Simulation summary

- CuAu-ordered GaAlN2 (P-4m2): r2SCAN meta-GGA maximum thickness-shear electromechanical coupling coefficient k² 1.4 %, maximum effective transverse piezoelectric coefficient e_31,f 0.46 C/m², highest piezoelectric harvester figure of merit 2.6 GPa